Simulation summary

| compound | space group | theory | result |
|---|---|---|---|
| potassium dichloroargentate(I) | Pmn21, #31 | GGA-PBEsol | formation energy from the elements -1.20 eV atom⁻¹ |
| ScSbO4 | Cmmm, #65 | r²SCAN | κL (avg., isotopically pure, 300 K, r2SCAN-BTE) 35.12 W/mK; four-phonon scattering fraction for heat-carrying modes at 300 K from the Boltzmann transport equation with r2SCAN 4 %; r2SCAN isotope effect P = (κ_pure − κ_nat)/κ_nat on the lattice thermal conductivity at 300 K 0.6 % |